{"compound": "2H-Se₂W", "space_group": "P6₃/mmc, no. 194", "system": "-0.75% biaxial strain in the (0001) plane", "method": "rev-vdW-DF2", "εzz (z normal to the (0001) plane) [%]": 0.339}